Simulation summary

ScTiNb2CN3 (P3m1) by r2SCAN => formation energy -1.57 eV/atom
Cs5Au2Bi (C2/m) by PBE => formation energy -0.32 eV/atom
CuGe4P3 (C2221) by r2SCAN => formation energy -0.09 eV/atom
Ca2FeP2 (Ibam) by r2SCAN => formation energy -1.04 eV/atom